At the r2SCAN level, an In atom (with a share of the trapped electrons; neighbours O at 2.15, 2.25, 2.31 and 2.47 Å; nearest metal In at 3.02 Å; 2.59 Å from the defect) at interstitial H (charge -1; as a hydroxyl; nearest metals Zn at 2.3 Å, In at 2.5 Å, In at 2.6 Å, In at 2.7 Å and In at 2.9 Å) in non-crystalline InGaZnO₄ formed by cooling at 270 kelvin per picosecond (remark: such values missed their lab check, which had only other elements; a learned potential made the glass; metals trap two of the electrons, and in HSE06 such forms are almost never as stable as charge +1) shows a C_Q(¹¹⁵In) of -254 MHz and a η (EFG) of 0.46. According to r2SCAN, an O atom (neighbours Ga at 1.93 Å (which has 5 O), Ga at 1.93 Å (4 O), Ga at 2.00 Å (5 O); 2.69 Å from the defect) at an O vacancy holding one H (charge +1; as H on metal; the missing O was bonded to 3 Ga; nearest metals Ga at 1.8 Å, Ga at 2.2 Å, Ga at 2.4 Å, Ga at 3.3 Å and Ga at 3.5 Å) in non-crystalline Ga-Zn oxide of metal composition Ga:Zn = 5:1 (remark: such values missed their lab check; a learned potential made the glass) has a NQCC C_Q for ¹⁷O of 5.14 MHz and a η (EFG) of 0.30. According to r²SCAN+rVV10//rev-vdW-DF2, ZnCl adsorbed on Mo(110) (remark: the same calculation in rev-vdW-DF2 missed its lab check; some starts fell apart, so it may be short-lived) has an energy of formation from Zn(s), HCl(g) and H₂(g) of -1.88 eV. At the rev-vdW-DF2 on r²SCAN+rVV10 geometries level, the reaction B-N + H2 → B-H + H-N of one molecule with one B-N bond in a-SiBCN (8 at.% H, Si₂₈B₂₄N₅₄C₈H₁₀ supercell) (at one 1.46 Å bond picked as typical, with the attacked B bonded to 2 N and 1 C, and the leaving N to 2 B and 1 Si at angles of 113° and 137° to the bond) (remark: barely checked against measurements; the glass is a bond-switching model; other bonds change too; this glass's gap and easiest reactions may be those of defects; probably about 0.2 eV too low, to judge by coupled cluster on molecules) shows a barrier height ΔE‡ relative to the infinitely separated molecule and glass of 1.84 eV and an energy barrier relative to the most stable pre-reaction complex at the bond of 2.03 eV. At the RPBE//rev-vdW-DF2 level, the elementary step Pt(CH₃)₂(CO)₂* → Pt(CH₃)(CO)₂* + CH₃* on Si-terminated PtSi(011) (b < a < c setting) (remark: this method puts whole depositions too far uphill) shows a reaction energy at infinite separation of the adsorbed species of -1.56 eV. According to scalar-relativistic r²SCAN, an isolated pair of neutral N and Fe atoms (lowest electronic state found, head-on collision, by centre-of-mass energy) (remark: not checked against measurements) has a r_min at 1 eV of 1.216 angstrom, a r_min at 3 eV of 1.162 angstrom, a r_min at 10 eV of 1.045 angstrom, a r_min at 30 eV of 0.890 angstrom, a r_min at 100 eV of 0.701 angstrom and a r_min at 300 eV of 0.537 angstrom. At the r²SCAN with semicore states level, an O atom (bonded to 3 In and 1 Zn at 1.95 to 2.25 Å) in amorphous 4:2:3 indium-gallium-zinc oxide (defect-free, quenched sample 5) (remark: such values missed their lab check; a learned potential made the glass; the sign means little, as η is near 1) shows a NQCC C_Q for ¹⁷O of -1.44 MHz. According to RPBE//rev-vdW-DF2, cyclo[C(CHCH₃)CHCHCHCH]_ads → cyclo[C(CHCH₂)CHCHCHCH]_ads + H_ads at the rhodium (211) surface has an activation energy from the adsorbed reactant of 0.44 eV and a transition-state energy relative to the gas-phase reactant of -1.33 eV. At the PBEsol level, perovskite-type CaTiO₃ in which yttrium replaces 4 of the calcium atoms and aluminum replaces 4 of the titanium atoms in 8 formula units (one quasi-random cell, stress-free, space group P1, pseudocubic axes a ≤ b ≤ c) (remark: not checked against measurements; the perovskite cell's tilts and polarity may come from its cation order) shows an average cation–anion–cation bond angle between linked octahedra of 152.2 ° and a maximum deviation of the cell angles from 90° of 1.6 °. According to r2SCAN, an In atom (neighbours O at 2.01, 2.11, 2.11 and 2.19 Å; nearest metal In at 3.05 Å; 2.18 Å from the defect) with the most spin in its sphere at an O vacancy (charge +1; the missing O was bonded to 4 In; nearest metals In at 2.2 Å, In at 2.2 Å, In at 2.3 Å, In at 2.3 Å and In at 3.4 Å) in amorphous 10:1:1 indium-gallium-zinc oxide (remark: a learned potential made the glass; it may ionize in a larger cell; this form is never the stable one in HSE06) has a s-orbital spin population in the atom's PAW sphere of 0.048 electrons, a p component of the local spin magnetization in the PAW sphere of 0.041 electrons and a local d spin magnetization in the PAW sphere of 0.007 electrons. According to PBEsol, randomly placed Ti vacancies in TiAl [P4/mmm] (11.8 per 100 lattice sites, or 24% of the Ti sites) (remark: the lattice partly rebuilt itself on relaxing; a cell changed shape, which a film might not allow; not fully relaxed) has a root-mean-square displacement of atoms from their ideal lattice positions of 0.40 angstrom and a largest principal strain against the perfect crystal at equal volume (in any cell, uncertain by up to 2 points) of 23.9 %. At the RPBE-D3//r²SCAN+rVV10 level, AlMe3 adsorbed on chlorinated α-Al2O3(0001), with 5.1 terminal Cl and 5.1 bridging OH per nm² (coverage 0.73 per nm², intact) (remark: not checked against measurements; counts from the monomer, though the vapour can be largely dimers; at best metastable, as a reacted form is lower in r2SCAN+rVV10) shows an adsorption energy E_ads (negative = exothermic) of -0.41 eV. At the r²SCAN+rVV10 level, the reaction Si-Si + H2 → Si-H + H-Si of one molecule with one Si-Si bond in amorphous SiC:H dielectric whose H atomic fraction is 42% (represented by Si₄₀C₄₄H₆₀) (at one 2.4 Å bond picked for a low transition state, with the attacked Si bonded to 3 C and 1 Si, and the leaving Si to 3 C and 1 Si at angles of 96°, 101° and 118° to the bond, before the molecule comes) (remark: the glass is a bond-switching model) shows a net charge on the attacked Si by Bader partitioning of 2.12 e and a Bader charge on the leaving Si atom of 2.00 e. At the PBE0-D3(BJ)//ωB97X-D3(BJ) level, the gas-phase dissociative ionization e⁻ + ZrCp(NH2)3 → ZrCp(NH2)2⁺ + NH2 + 2 e⁻ (remark: not checked against measurements) shows a 0 K thermochemical threshold energy of 9.46 eV. At the rev-vdW-DF2 level, AlH₃(N(CH₃)₃)* → AlH₃* + N(CH₃)₃* on Al/Sc-terminated Al₃Sc(111) (remark: this method puts whole depositions too far uphill) shows a reaction energy at infinite separation of the adsorbed species of -0.04 eV. According to CCSD(T)//ωB97X-D3(BJ), gaseous BH3(OMe2) (name: (dimethyl ether)trihydridoboron) (remark: not checked against measurements; the ion is at best metastable) has a negative-ion vertical detachment energy (ion made up of loosely held fragments) of 0.21 eV. According to HSE06 (partly with r²SCAN force constants) + T-matrix and Boltzmann transport, interstitial O in wurtzite GaN [P63mc] (charge -2, no free-carrier scattering, 1e20 defects/cm³, averaged over directions) (remark: the same calculation in r2SCAN missed its lab check on dopants that give free carriers; the defect's scattering is probably a little low) has a lattice thermal conductivity κL at 200 K of 145 W/(m K), a lattice thermal conductivity κL at 400 K of 81.1 W/(m K) and a lattice thermal conductivity κL at 600 K of 59.3 W/(m K). At the rev-vdW-DF2 level, an adlayer of CH3O on Al/Ir-terminated IrAl(110) (1.02 nm² cell) (remark: the surface itself rearranges) shows a work function of the adsorbate-covered surface at 9.8 per nm² of 3.23 eV, an average Bader charge per adsorbate at a coverage of 9.8 nm⁻² of -0.80 e, a work function of the adsorbate-covered surface at 11.7 per nm² of 3.47 eV and an average Bader charge per adsorbate at a coverage of 11.7 nm⁻² of -0.81 e. At the r2SCAN level, the F-43m GaAs host with germanium incorporated at 1.56% of the arsenic lattice positions (3.4×10²⁰ cm⁻³) (periodic array of neutral dopants, at the undoped r2SCAN lattice, no spin-orbit coupling) (remark: not checked against measurements) shows a change in VBM energy due to doping, with the host atom cores as reference of 0.077 eV, a spectral weight retained by the valence band edge of 93 %, a Ge character of the VBM of 4.5 %, a ΔE_CBM (doped minus undoped, host cores aligned) of 0.037 eV, a remaining spectral weight at the bottom of the conduction band of 98 % and a percentage contribution of germanium to the conduction band minimum (CBM) of 0.4 %. According to HSE06 on r²SCAN geometries, an O atom (bonded to 2 Ga and 1 Zn; 3.07 Å from the defect) at an O vacancy (charge +2; the missing O was bonded to 1 Ga and 3 Zn; nearest metals Zn at 2.2 Å, Ga at 2.5 Å, Zn at 2.6 Å, Zn at 2.7 Å and Zn at 3.4 Å) in amorphous 1:3:6 indium-gallium-zinc oxide (remark: such values missed their lab check; a learned potential made the glass) has a NQCC C_Q for ¹⁷O of 5.54 MHz. At the r2SCAN level, an O atom (bonded to 2 In, 1 Ga and 1 Zn at 1.88 to 2.25 Å) in amorphous In-Ga-Zn oxide (In:Ga:Zn = 3:1:2) (defect-free, quenched sample 7) (remark: such values missed their lab check; a learned potential made the glass) shows a NQCC C_Q for ¹⁷O of 1.53 MHz and a η (EFG) of 0.34. According to rev-vdW-DF2//r²SCAN+rVV10, the reaction HfCp(OMe)3 → C8H13HfO3* + H* (by C-H scission; HfCp(OMe)3 = (cyclopentadienyl)trimethoxohafnium) on clean Cu(111) surface (0.88 nm² cell) (remark: r2SCAN+rVV10 missed its lab check on barriers; crowded by its periodic images) has an energy barrier with respect to the adsorbed state of 1.23 eV and a ΔE‡ relative to the separated reactants of 0.41 eV. According to RPBE//rev-vdW-DF2, CF₂O* on Ir(211) (remark: the same calculation in rev-vdW-DF2 missed its lab check on binding energies) has a ΔG of adsorption at 200 °C and a pressure of 10 Pa, harmonic adsorbate model of 0.82 eV, a ΔG of adsorption at 300 °C and a pressure of 10 Pa, harmonic adsorbate model of 1.07 eV and a ΔG of adsorption at 400 °C and a pressure of 10 Pa, harmonic adsorbate model of 1.33 eV. According to r²SCAN on r²SCAN+rVV10 geometries, one H2 molecule in non-crystalline SiCN hydrogenated to 39 at.% H (cell formula Si₃₆N₂₂C₂₈H₅₄) (remark: not checked against measurements; the glass is a bond-switching model) has a solution energy at the most stable site (relative to the free gas, negative if bound, median of 5 cells) of -0.03 eV.